When Mg3BN3 (space group P63/mmc) is calculated with r2SCAN, the hole mass (in the ab plane) is 2.2 m_e.
We ran r2SCAN on GaCrV3Se8 (space group R3m) and found that its hole mass (in the ab plane) is 2.3 m_e and its hole mass (along c) is 2.5 m_e.
When RbCr(C2O4)2·2H2O (space group C2/m) is calculated with r²SCAN+U, the hole mass (along b) is 4.2 m_e, the hole mass (along [10−1]) is 5.3 m_e and the hole mass (at 24° from [101]) is 26 m_e.
When VFrP2S7 (space group C2) is calculated with r²SCAN+rVV10, the hole mass (at 8° from [101]) is 4.0 m_e, the hole mass (along b) is 4.8 m_e and the hole mass (at 21° from [10−1]) is 7.4 m_e.